crystal	method	remark	result
elementary step CH₂C(C)C(CH)CH₂* + * → CH₂C(C)C(C)CH₂* + H* on Ru(10-15)	r2SCAN+rVV10//rev-vdW-DF2	the same calculation in rev-vdW-DF2 missed its lab check	forward barrier E_a,fwd, referenced to the adsorbed reactant 0.40 eV
the reaction MoO2F* → MoOF* + O* on Mo(321)	RPBE//rev-vdW-DF2	-	forward barrier E_a,fwd, referenced to the adsorbed reactant 0.62 eV
elementary step BBB* + * → B2* + B* on Rh(111)	rev-vdW-DF2	this method missed its lab check	forward barrier E_a,fwd, referenced to the adsorbed reactant 0.61 eV
elementary step CH₃NCH₂* + * → CH₃NCH* + H* on Ir(111)	r2SCAN+rVV10//rev-vdW-DF2	the same calculation in rev-vdW-DF2 missed its lab check	forward barrier E_a,fwd, referenced to the adsorbed reactant 0.72 eV; transition-state energy relative to the gas-phase reactant -1.55 eV